DFT results

Formula  Space group  Case  Functional  Result
LiFePtO4  Imma  -  DFT (r2SCAN)  bulk elastic modulus 121 GPa
Tl4RaSe7  Pc  -  r²SCAN+rVV10  magnetization M 0.00 μB/atom
ScHfN2 (001)  P4/nmm  -  DFT (r2SCAN)  E_vac − EF 1.75 eV
Si3P4  C2/m  -  hybrid DFT (HSE06)  calculated bandgap 0.81 eV
Li3Ga3Ge  P-4m2  -  DFT (r2SCAN)  G 44 GPa; Young's modulus (Y) 102 GPa
InAlF4  Pnma  -  DFT (r2SCAN)  E_form -3.20 eV atom⁻¹
Ti3B3N  Cmcm  spin-orbit: if heavy  DFT (r2SCAN)  r2SCAN resistivity of a square wire of width 8 nm at 300 K, including any spin-orbit correction 50.4 μΩ·cm
PtSn2O6 (110)  P42/mnm  -  DFT (r2SCAN)  γ_surf 1.44 J m-2
Ge2AsP  P63mc  -  r²SCAN+rVV10  E_form -0.01 eV atom⁻¹
TlBaCu4Se4  Cmmm  -  linear response in r²SCAN  electron-phonon mass enhancement parameter λ at the r2SCAN level 0.37
Sr3SnI2  Fddd  -  r²SCAN+rVV10  κph,a (300 K, r2SCAN BTE) 0.58 W/(m·K); κph(300 K) parallel to b from the Peierls–Boltzmann equation at the r²SCAN level 0.55 W/(m·K); c-axis lattice thermal conductivity at 300 K from the Boltzmann transport equation with r2SCAN 0.57 W/(m·K); phonon MFP at 50% of cumulative κL at 300 K from the Boltzmann transport equation with r2SCAN 17.2 nm; isotropic average of the lattice thermal conductivity tensor at 300 K without isotopic disorder (phonon Boltzmann equation, r2SCAN meta-GGA) 0.57 W/(m·K); 4-phonon to total scattering rate ratio for heat-carrying modes (phonon BTE, r2SCAN, 300 K) 14.9 %
CaNiAl4As2  R-3m  -  DFT (r2SCAN)  bulk elastic modulus 78 GPa